LDA+SOC gives AlMoW2 (P42/mmc) an electronic density of states near the Fermi level (within about 0.2 eV) of 0.418 states/eV per atom.
DFT (r2SCAN) predicts that Cd5Pt (Cmmm) (on the lattice of PtAu5) has an electronic density of states near the Fermi level (within about 0.2 eV) of 0.228 states/eV per atom.
hybrid DFT (HSE06) gives Ni2AuCd (P4/mmm) (+1% uniaxial strain along [100]) an electronic density of states near the Fermi level (within about 0.2 eV) of 0.331 states/eV per atom, a mean carrier speed at the Fermi energy of 6.984 10⁵ m/s, an elastic strain energy of 0.321 meV atom⁻¹ and a tension-positive uniaxial stress of 0.590 GPa.
vdW-DF2 predicts that AgRh2Y3 (P4/mmm) has an electronic density of states near the Fermi level (within about 0.2 eV) of 0.675 states/eV per atom.
hybrid DFT (HSE06) predicts that Ge2Rh2Ti (I4/mmm) (+3% biaxial strain in the (001) plane, other dimensions held) has an electronic density of states near the Fermi level (within about 0.2 eV) of 0.452 states/eV per atom, an elastic strain energy of 31.81 meV atom⁻¹ and a mean in-plane stress σ∥ (positive = tensile) of 9.775 GPa.
OFR2 predicts that Mo2P3 (P-6m2) (+2.25% biaxial strain in the (0001) plane, other dimensions held) has an electronic density of states near the Fermi level (within about 0.2 eV) of 0.225 states/eV per atom, an elastic strain energy of 15.77 meV atom⁻¹ and a mean in-plane stress σ∥ (positive = tensile) of 7.120 GPa.
DFT-PBEsol gives Al4CuPtY2 (Amm2) (on the lattice of Sc2PtCuAl4) an electronic density of states near the Fermi level (within about 0.2 eV) of 0.274 states/eV per atom.
SG4 gives In3Pd2Rh (P4/mmm) an electronic density of states near the Fermi level (within about 0.2 eV) of 0.452 states/eV per atom.
PBEsol+SOC gives AgMg4Rh (P4/mmm) an electronic density of states near the Fermi level (within about 0.2 eV) of 0.284 states/eV per atom.
WC gives GeNiSc (P63mc) (on the lattice of ScNiSn) an electronic density of states near the Fermi level (within about 0.2 eV) of 0.795 states/eV per atom.
WC gives γ′-Co3Ti (-1.5% biaxial strain in the (001) plane) an electronic density of states near the Fermi level (within about 0.2 eV) of 1.142 states/eV per atom, a mean carrier speed at the Fermi energy of 2.372 10⁵ m/s, an electron spin polarization in an energy window around EF of -75.36 % and a largest single-site spin moment (m_max) of 1.162 μ_B.
DFT (LDA) gives HfTa2W3 (Cmm2) an electronic density of states near the Fermi level (within about 0.2 eV) of 0.884 states/eV per atom.
TM predicts that AlMoRu (I4mm) has an electronic density of states near the Fermi level (within about 0.2 eV) of 0.507 states/eV per atom, a mean carrier speed at the Fermi energy of 4.414 10⁵ m/s, a polarization-averaged intraband plasma energy of 4.593 eV, an intraband plasma energy for polarisation parallel to the basal plane of 4.677 eV, an unscreened plasma frequency along c of 4.420 eV and a bulk resistivity × MFP, directional mean of 11.88 10⁻¹⁶ Ω m².
DFT-PBEsol predicts that NOTi4 (P2/m) (on the lattice of Ti4CO) has an electronic density of states near the Fermi level (within about 0.2 eV) of 0.696 states/eV per atom.
WC gives BaFMnP (P4/nmm) an electronic density of states near the Fermi level (within about 0.2 eV) of 0.639 states/eV per atom, an electron spin polarization in an energy window around EF of -72.33 % and a largest single-site spin moment (m_max) of 1.501 μ_B.
DFT (LDA) predicts that HfSiW (Ima2) has an electronic density of states near the Fermi level (within about 0.2 eV) of 0.525 states/eV per atom.
hybrid DFT (HSE06) predicts that As4B2In3Sb (R3m) (on the lattice of Ga3B2As4Sb) has an electronic density of states near the Fermi level (within about 0.2 eV) of 0.077 states/eV per atom.
DFT (LDA) gives Al2NiRh (R3m) an electronic density of states near the Fermi level (within about 0.2 eV) of 0.584 states/eV per atom and a mean carrier speed at the Fermi energy of 4.031 10⁵ m/s.
hybrid DFT (HSE06) gives CuRuY (Imma) (+2% biaxial strain in the (001) plane, other dimensions held) an electronic density of states near the Fermi level (within about 0.2 eV) of 0.488 states/eV per atom, an elastic strain energy of 12.80 meV atom⁻¹ and a mean in-plane stress σ∥ (positive = tensile) of 5.671 GPa.
DFT (r2SCAN) gives PdPtTi2 (Cmmm) an electronic density of states near the Fermi level (within about 0.2 eV) of 1.077 states/eV per atom and a mean carrier speed at the Fermi energy of 3.797 10⁵ m/s.
HISS+SOC gives In2Sb (P63/mmc) (remark: doubtful) an electronic density of states near the Fermi level (within about 0.2 eV) of 0.316 states/eV per atom.
LAK predicts that AlPdTi (P63/mmc) has an electronic density of states near the Fermi level (within about 0.2 eV) of 0.727 states/eV per atom.
OFR2 predicts that A15 AuV3 (-2.4% biaxial strain in the (001) plane) (remark: doubtful: the average over energy may be far from the value at the Fermi level itself, and can even change the other way) has an electronic density of states near the Fermi level (within about 0.2 eV) of 1.653 states/eV per atom.
MS2 gives AgIr3Ru2 (P4/mmm) an electronic density of states near the Fermi level (within about 0.2 eV) of 0.815 states/eV per atom.
hybrid DFT (HSE06) predicts that CuIr2Nb (P4/mmm) has an electronic density of states near the Fermi level (within about 0.2 eV) of 0.167 states/eV per atom and a mean carrier speed at the Fermi energy of 7.024 10⁵ m/s.
r2SCAN+SOC predicts that AlLaZnIn2 (I-4m2) (on the lattice of MgLaZnIn2) has an electronic density of states near the Fermi level (within about 0.2 eV) of 0.441 states/eV per atom.
vdW-DF2 predicts that MoRhTaV (F-43m) has an electronic density of states near the Fermi level (within about 0.2 eV) of 1.434 states/eV per atom and a mean carrier speed at the Fermi energy of 2.198 10⁵ m/s.
DFT-PBEsol predicts that AgCo2Hf (P4/mmm) (on the lattice of HfCo2Cu) has an electronic density of states near the Fermi level (within about 0.2 eV) of 0.759 states/eV per atom, a mean carrier speed at the Fermi energy of 2.308 10⁵ m/s, an electron spin polarization in an energy window around EF of -73.42 % and a largest single-site spin moment (m_max) of 0.447 μ_B.
r2SCAN+SOC predicts that Ga2PSb (R3m) (+2.4% uniaxial strain along [0001], other dimensions held) has an electronic density of states near the Fermi level (within about 0.2 eV) of 0.019 states/eV per atom.
AM05 predicts that RhSn2 (I4/mcm) (+2% biaxial strain in the (001) plane) has an electronic density of states near the Fermi level (within about 0.2 eV) of 0.390 states/eV per atom and a mean in-plane stress σ∥ (positive = tensile) of 4.712 GPa.
DFT (r2SCAN) gives AuCu2Sn (I-4m2) an electronic density of states near the Fermi level (within about 0.2 eV) of 0.253 states/eV per atom, a polarization-averaged intraband plasma energy of 6.906 eV, an intraband plasma energy for polarisation parallel to the basal plane of 7.103 eV, an unscreened plasma frequency along c of 6.493 eV, a bulk resistivity × MFP, directional mean of 10.91 10⁻¹⁶ Ω m² and an in-plane ρλ product of 10.78 10⁻¹⁶ Ω m².
TPSS predicts that Pt2VW (Cmmm) has an electronic density of states near the Fermi level (within about 0.2 eV) of 0.838 states/eV per atom and a mean carrier speed at the Fermi energy of 3.736 10⁵ m/s.